DFT results

V_O defect in the interface region of a-SiO2 on a-InGaZnO4, interface model 2, 5.7 Å into the amorphous SiO2 from interface 2, at a site bonded to 2 Si by HSE06 (remark: one site in one model; this method missed its lab check) => Et − Ev (+2/0), a-InGaZnO4 2.57 eV, conduction band minimum of amorphous InGaZnO4 minus the (+2/0) charge transition level 0.05 eV, Et − Ev (+2/0), a-SiO2 3.61 eV, conduction band minimum of amorphous SiO2 minus the (+2/0) charge transition level 3.86 eV